First-principles data

crystal; space group; system; theory; remark; result
HfNb2CN2 (110) surface; I4mm; 4.4-Å-thick slab; r2SCAN meta-GGA; -; electronic DOS in a window of about ±0.2 eV centered on the Fermi energy 0.469 states/eV per atom
CoPd3; I4/mmm; -; MACE-MPA-0 (machine-learned potential); -; atomic volume 14.5 Å^3/atom
BaLaNO; Pmc21; V_{N}^0, cell size N_atoms = 32; r²SCAN+D4; -; "net spin magnetisation per cell 1 μB; largest local magnetic moment (spin contribution) 0.027 μB"
MgTaN2; I41/amd; -; HSE06 hybrid DFT; doubtful: it includes the strain energy of another functional's geometry; formation enthalpy -1.16 eV per atom
ScMnGe (10-10) surface; P-62m; 22.6-Å-thick slab; HSE06 hybrid DFT; -; "electronic DOS in a window of about ±0.2 eV centered on the Fermi energy 0.428 states/eV per atom; spin polarisation near the Fermi level -32.39 %; largest local magnetic moment (spin contribution) 4.015 μB"
Rb2SrZn2SeS3; Cm; -; r2SCAN meta-GGA; -; E_mix (ref. Rb2SrZn2S4 and Rb2SrZn2Se4, both C2/m) -2.717 meV per atom
CdZn5S2Se4; P1; Ag_{Zn} (site 5 of 5), on 1 of 10 sublattice sites; HSE06 hybrid DFT; -; "computed width of the largest electronic gap close to E_F 2.099 eV; computed energy gap between occupied and unoccupied states 0.000 eV"
AuAl7; Fm-3m; C_{i}^0, in the gold-rich limit, using a cell of 64 atoms; GGA-PBEsol; doubtful; ΔE_f 1.07 eV
In4GaP3Sb2; F222; Se substituting for Sb, 1 in 6; HSE06 hybrid DFT; -; "computed width of the largest electronic gap close to E_F 0.402 eV; computed energy gap between occupied and unoccupied states 0.000 eV"
KLi2AgI4; Aem2; -; GGA-PBEsol; -; "average electronic part of the relative permittivity 3.429; static refractive index n(0) averaged over directions 1.852"
CaY2In9; P4/mmm; -; r²SCAN-L; -; electronic DOS in a window of about ±0.4 eV centered on the Fermi energy 0.464 states/eV per atom
Al3BP3Sb; Amm2; Se_{Sb}, on 1 of 4 sublattice sites; r2SCAN meta-GGA; -; "lattice constant a 3.844 Å; b 7.579 Å; lattice parameter c 10.89 Å; average distance from the dopant site to its 4 nearest neighbors 2.480 Å; volume change per atom -1.076 %"